Simulation summary

Crystal & Symmetry & Case & Functional & Result \\
\hline
TiSi2O6 & C2 & uniaxial strain ε = +3.6% along [010] & rSCAN & hole conductivity effective mass (directional harmonic mean) 2.825 m₀ \\
C16H48Ge4In2P2 & P-1 & - & r2SCAN+rVV10 & calculated band gap Eg 4.06 eV \\
ZrTaNbMoS8 & Pmm2 & - & rVV10 & volume 20.4 Å3/atom \\
CaInZnSi2 & I-4m2 & - & HSE & formation energy -0.08 eV per atom \\